[rev-vdW-DF2] CH3NH2 adsorbed on Al/Cu-terminated η2-CuAl(001) (axes b < c < a): ΔZPE of adsorption = 0.08 eV, net charge of the adsorbed species by Bader analysis = -0.09 e, ΔΦ upon adsorption (1 adsorbate per 1.23 nm²) = -0.70 eV, ω_max of the adsorbate (harmonic) = 3358 cm^-1
[rev-vdW-DF2] reaction Ir(hfac)(CO)2* → Ir(hfac)(CO)* + CO* on Ir(100), hfac: hexafluoroacetylacetonate (remark: this method missed its lab check; the barrier may be too low, as DFT didn't follow the whole path; it probably has a faster way to split): activation energy (Ea) relative to the adsorbed reactant state = 0.15 eV, ETS − E(gas-phase reactant) = -3.37 eV
[binary-encounter-Bethe (BEB) theory on G0W0 levels//ωB97X-D3(BJ)] gaseous Ir(CO)(NH3), name: ammine(carbonyl)iridium (remark: not checked against measurements): electron-impact total ionization cross section (TICS) at 8 eV = 0.157 Å², electron-impact total ionization cross section (TICS) at 10 eV = 1.49 Å², electron-impact total ionization cross section (TICS) at 12 eV = 2.93 Å², electron-impact total ionization cross section (TICS) at 15 eV = 4.81 Å², electron-impact total ionization cross section (TICS) at 20 eV = 7.74 Å², electron-impact total ionization cross section (TICS) at 30 eV = 11.7 Å²
[rev-vdW-DF2] adsorbed CH3CH(CH3)NH on Al-terminated NiAl(100): net charge of the adsorbed species by Bader analysis = -0.92 e, ΔΦ upon adsorption (1 adsorbate per 1.0 nm²) = -0.56 eV, ω_max of the adsorbate (harmonic) = 3219 cm^-1